NbW<sub>6</sub>Mo [P4/mmm], neutral molybdenum vacancy defect, 32-atom cell by vdW-DF-cx → average DOS within approximately ±0.4 eV of the Fermi level 0.519 states/eV per atom